{"compound": "tetragonal Ba3Sc2O5F2", "space_group": "I4/mmm, tetragonal", "method": "r2SCAN", "atomic volume [Å³ per atom]": 16}
{"compound": "tetragonal BaSr3Ti4O12", "space_group": "P4/mmm, tetragonal", "method": "r2SCAN", "formation enthalpy [eV atom⁻¹]": -3.5}
{"compound": "tetragonal TiTaSe", "space_group": "P4/nmm, tetragonal", "method": "r²SCAN+D4", "formation enthalpy [eV atom⁻¹]": -0.9}
{"compound": "LiScCr2O8", "space_group": "C2/m", "method": "r²SCAN+U", "theoretical E_g^dir [eV]": 2.70}
{"compound": "(100) cubic Cu7Al surface", "space_group": "Fm-3m, cubic", "system": "slab: large", "method": "the study of adsorption in BEEF-vdW (on RPBE's structures)", "Bayesian error estimate σ for the adsorption energy of sulfur (BEEF-vdW) [eV]": 0.18}
{"compound": "cubic La12Ni6Au", "space_group": "Im-3, cubic", "method": "r2SCAN", "atomic volume [Å³ per atom]": 27}
{"compound": "scandium orthoaluminate perovskite", "method": "a search for hops corrected in HSE06 (with a learned potential, which alone relaxed some or all structures)", "HSE06-calculated migration energy E_m for 3D diffusion of H_i [eV]": 0.661}
{"compound": "monoclinic CsAg3Se2", "space_group": "C2/m, monoclinic", "system": "point defect V(Se)^{×}, at the Se-rich extreme", "method": "HSE06", "formation enthalpy [eV]": 1.9}
{"compound": "monoclinic NaV3O7", "space_group": "C2, monoclinic", "method": "r2SCAN", "maximum local moment m_max [μB]": 1.35, "magnetization [T]": 0.17, "energetic preference for ferromagnetism over the lowest-lying alternative ordering [meV per magnetic atom]": 3}
{"compound": "cubic YHf3N", "space_group": "Pm-3m, cubic", "method": "r2SCAN", "atomic volume [Å³ per atom]": 19}
{"compound": "MgCuAl", "space_group": "Imma", "method": "r2SCAN", "E_form of the lowest-energy stoichiometric antisite pair [eV]": 0.22}
{"compound": "tetragonal La4Sb3Te", "space_group": "I4/mmm, tetragonal", "method": "r²SCAN+rVV10", "magnetization M [μB per atom]": 0.0}
{"compound": "monoclinic Pb2Zr3S8", "space_group": "C2/m, monoclinic", "method": "r2SCAN", "G [GPa]": 20, "elastic modulus [GPa]": 52}
{"compound": "tetragonal ErCu8Al4", "space_group": "I4/mmm, tetragonal", "method": "r2SCAN", "B_0 [GPa]": 132}
{"compound": "chalcopyrite lithium indium disulfide", "method": "r²SCAN+rVV10", "B_0 [GPa]": 43}
{"compound": "ScSI", "space_group": "Pmmn", "method": "HSE06", "theoretical E_g^dir [eV]": 2.66}